{"compound": "the rock-salt TaC(001) / bcc Mo(110) junction", "system": "listed from the bottom up, matched at 5:7 surface cells, strained by up to 0.6%, each crystal's close-packed rows turned from the last one's by 9°", "method": "r²SCAN", "remark": "an idealized interface", "net QTAIM charge per unit area of the lower TaC [e/nm²]": -2.0, "net Bader charge per unit area of the upper Mo [e/nm²]": 2.0}